First-principles data

compound	functional	remark	result
amorphous Sn76Zn14In10 oxide	r²SCAN+rVV10	a learned potential made the glass	harmonic heat capacity (500 K) 0.449 J/(g K); harmonic heat capacity (600 K) 0.463 J/(g K)
amorphous Ta23.5Ti5.9O70.6	r2SCAN	a learned potential made the glass	static dielectric constant 18.272
FeNbB glass (atomic ratio Fe:Nb:B = 60:15:25)	r2SCAN	a learned potential made the glass	harmonic heat capacity (500 K) 0.464 J/(g K); harmonic heat capacity (600 K) 0.474 J/(g K)
amorphous Si35Te65	r²SCAN+rVV10	a learned potential made the glass; this method failed its lab check; its conductivities tend to be low	Allen-Feldman thermal conductivity at 300 K 0.122 W/(m K); thermal diffusivity at 300 K 0.113 mm²/s
FeCoZr glass (atomic ratio Fe:Co:Zr = 54:34:12)	r2SCAN	a learned potential made the glass; some cells are partly ordered	harmonic heat capacity (100 K) 0.231 J/(g K); harmonic heat capacity (150 K) 0.308 J/(g K); harmonic heat capacity (200 K) 0.346 J/(g K); harmonic heat capacity (250 K) 0.366 J/(g K); harmonic heat capacity (300 K) 0.378 J/(g K); harmonic heat capacity (400 K) 0.391 J/(g K)
amorphous Zn27.6W7.5Mg3.8Ga2.9O58.2	r²SCAN+rVV10	a learned potential made the glass	density 5.78 g/cm³
amorphous In76Zn24 oxide	r2SCAN	a learned potential made the glass	static dielectric constant 15.597
amorphous Zn63Sn26In11 oxide	r²SCAN+rVV10	a learned potential made the glass	harmonic heat capacity (500 K) 0.497 J/(g K); harmonic heat capacity (600 K) 0.511 J/(g K)
amorphous B24.9Si10.3Y7.7O32.6N24.6	r²SCAN+rVV10	a learned potential made the glass	harmonic heat capacity (100 K) 0.231 J/(g K); harmonic heat capacity (150 K) 0.361 J/(g K); harmonic heat capacity (200 K) 0.475 J/(g K); harmonic heat capacity (250 K) 0.574 J/(g K); harmonic heat capacity (300 K) 0.659 J/(g K); harmonic heat capacity (400 K) 0.793 J/(g K)
amorphous SiC:H (56 at.% Si, 36 at.% C and 8 at.% H, 2.192 g/cm3)	r2SCAN	a learned potential made the glass	static dielectric constant 12.307
amorphous Al24.3Hf9.4Mg5.5O60.8	r²SCAN+rVV10	a learned potential made the glass	harmonic heat capacity (500 K) 0.619 J/(g K); harmonic heat capacity (600 K) 0.648 J/(g K)
non-crystalline Ta0.6Si0.4O2.3	r²SCAN+rVV10	a learned potential made the glass; this method failed its lab check; its conductivities tend to be low	Allen-Feldman thermal conductivity (100 K) 0.339 W/(m K); Allen-Feldman thermal conductivity (150 K) 0.449 W/(m K); Allen-Feldman thermal conductivity (200 K) 0.526 W/(m K); Allen-Feldman thermal conductivity (250 K) 0.584 W/(m K); Allen-Feldman thermal conductivity (400 K) 0.691 W/(m K); Allen-Feldman thermal conductivity (500 K) 0.731 W/(m K)
amorphous GeAsSe (atomic ratio Ge:As:Se = 34:26:40)	r²SCAN+rVV10	a learned potential made the glass	harmonic heat capacity (500 K) 0.323 J/(g K); harmonic heat capacity (600 K) 0.325 J/(g K)
Ca6Al3Ga glass	r2SCAN	a learned potential made the glass	harmonic heat capacity (100 K) 0.440 J/(g K); harmonic heat capacity (150 K) 0.531 J/(g K); harmonic heat capacity (200 K) 0.573 J/(g K); harmonic heat capacity (250 K) 0.594 J/(g K); harmonic heat capacity (300 K) 0.607 J/(g K); harmonic heat capacity (400 K) 0.619 J/(g K)
amorphous Ga13.8Zr9.8In9.1Zn6.7O60.6	r2SCAN	a learned potential made the glass	static dielectric constant 18.183
amorphous In23.9Ge11.2Sn2.2O62.7	r²SCAN+rVV10	a learned potential made the glass	mean Born charge (Ge) 3.49 e; mean Born charge (In) 3.29 e; mean Born charge (O) -2.02 e; mean Born charge (Sn) 3.95 e